HSE06 predicts that NH$_4$Cu(HSeO$_3$)$_2$Cl (Pnma) has a calculated least direct gap of 4.04 eV.

r²SCAN gives ZrIr$_2$ (I4$_1$/amd) a reflectance (450 nm) of 56 %, a reflectance (550 nm) of 54 %, a reflectance (633 nm) of 56 % and a reflectance (650 nm) of 55 %.

r2SCAN shifted to the HSE06 gap gives Na4Ce3BiS8 (R-3m) an onset of direct absorption at 1 per μm of 3.30 eV, a calculated onset above band gap of 0.13 eV, an onset of direct absorption at 10 per μm of 5.58 eV, a direct absorption at 589 nm of 0.00 per μm and an efficiency of an ideal solar cell 0.5 μm thick by direct absorption of 1.7 %.

r²SCAN gives Sc$_5$ZrAl$_2$ (Pbam) an energy of formation of -0.26 eV/atom.